Calculated properties

| crystal | symmetry | theory | real permittivity ε′ at 633 nm | imaginary permittivity ε″ at 633 nm |
|---|---|---|---|---|
| Ni3GeP | Cm | r2SCAN | -3.1 | 20 |
| tetragonal AuRuSr₂N | P4/mmm | r2SCAN | -4.3 | 9.8 |
| tetragonal CeCm₄O₁₀ | I4/mmm | r2SCAN | 5.3 | 2.9 |
| hexagonal PtNbSi | P6̄2m | r2SCAN | 9.9 | 19 |
| monoclinic La₄PTeS₂ | P2/m | r²SCAN+rVV10 | 1.3 | 1.9 |
| orthorhombic Ag₄Sc₃Ge₂Si₂ | Immm | r2SCAN | 9.5 | 23 |
| WC-type zirconium monosulfide | - | r2SCAN | 7.8 | 21 |
| cubic InPdBa | P2₁3 | r2SCAN | -2.9 | 18 |
| monoclinic Sn₄Pd₄Sr₃ | C2/m | r2SCAN | -6.1 | 8.9 |
| cubic Mn₄CuS₈ | F4̄3m | r2SCAN | 6.4 | 11 |
| Zr3Ni2Zn9 | Immm | r2SCAN | -1.9 | 16 |
| tetragonal GaY₂Si₂ | P4/mbm | r2SCAN | 6.2 | 23 |